Computed values

According to DFT (r2SCAN), BaMn4GeSe3 [Amm2, no. 38] has a ρ of 4.68 g/cc, an energy above the convex hull of competing phases of 143 meV/atom and an E_coh per atom of 3.81 eV per atom. According to r²SCAN+U, K3CoF6 [Cmmm, no. 65] has a ρ of 2.91 g/cc and an energy above the convex hull of competing phases of 28 meV/atom. As measured, K3CoF6 (phase not stated) has a density of 3.11 g/cm³. At the r²SCAN+rVV10 level, Mg2SnSe4 [I-4, no. 82] shows a formation energy of -1.0 eV per atom. According to r²SCAN+D4, ZrNb2I6 [P-1, no. 2] has a net magnetization of 0.0 Bohr magnetons per atom. At the DFT (r2SCAN) level, Pt5AgP [P4/mmm] shows an average volume per atom of 16 Å³ per atom. According to DFT (r2SCAN), Fe2O3 [R-3, no. 148] has a net magnetization of 1.0 Bohr magnetons per atom. When Fe2O3 (γ, defect spinel, Fd-3m) is measured, the saturation moment per atom is 0.5 μB. According to r²SCAN+rVV10, Na4Cu3Cr6Se12 [P1, no. 1] has a net magnetization of 0.8 Bohr magnetons per atom. At the DFT (PBE) level, NbB4N4 [P3m1, no. 156] shows a formation energy of -0.8 eV per atom. According to DFT (r2SCAN), Sr7V2H2O9 [Immm, no. 71] has a formation energy of -2.6 eV per atom. According to r²SCAN+rVV10, LaPtAu [Imma] has a formation energy of -0.8 eV per atom. According to r²SCAN+rVV10, MnTe [P-3m1, no. 164] has a formation energy of -0.5 eV per atom. Experiment gives MnTe (P63/mmc) a formation enthalpy of -26.6 kcal/mol, or -0.577 eV/atom (298 K, calorimetry). At the DFT (r2SCAN) level, LaNi2Al3 [Cmcm] shows a bulk modulus of 106 GPa. According to r²SCAN+U+rVV10, BaMn2O4 [P21/m, no. 11] has a theoretical direct gap Eg^dir of 1.87 eV. According to DFT (r2SCAN), V(OH)2 [P-3m1, no. 164] has a ρ of 3.42 g/cc, an energy above the convex hull of competing phases of 134 meV/atom and an E_coh per atom of 4.53 eV per atom. According to DFT (r2SCAN), Ba2Sr2Fe3O8 [I4/mmm, no. 139] has a net magnetization of 0.0 Bohr magnetons per atom. At the DFT (r2SCAN) level, EuGe2-type CaSi2 [P-3m1] shows a ρ of 2.49 g/cc, an energy above the convex hull of competing phases of 20 meV/atom, an E_coh per atom of 4.22 eV per atom and an electronic density of states at the Fermi level N(EF) of 0.16 per eV per atom. In the lab, CaSi2 (hexagonal, R-3m) shows a density of 2.456 g/cm³.